Computed values

* ordered Ga0.125Al0.875P (Pm), -1% uniaxial strain along [010]: DFT (PBEsol) lowest zone-center optical phonon frequency (negative if imaginary) 88.41 cm^-1, average high-frequency dielectric constant 8.650, polarization-averaged long-wavelength refractive index 2.941
* S2 W1, 2D sheet: rVV10 E_vac − E_CBM 4.0 eV
* Ag1 Ba2 Sb1 (Fm-3m), -1% biaxial strain in the (110) plane: PBE+D3(BJ) cell volume per atom 34 Å^3/atom
* 4H-ZnS, started as P63mc: PET-OMAD-S (machine-learned potential) ΔE (vs. R3m phase) 0.24 meV per atom
* GeSi3O8 (C2): optB88-vdW calculated minimum direct band gap 4.766 eV
* In3GaO6 (R3), -1.2% biaxial strain in the (11-20) plane: DFT (PBEsol) calculated minimum direct band gap 1.503 eV
* TiMo (C2/m), +2.25% uniaxial strain along [001], other dimensions held: DFT-LDA DOS within ~0.2 eV of E_F 1.359 states/eV per atom, elastic strain energy 4.633 meV per atom, uniaxial stress (tension positive) 5.218 GPa
* N11 Sc3 Si6 (P4bm): r²SCANh calculated energy band gap 3.6 eV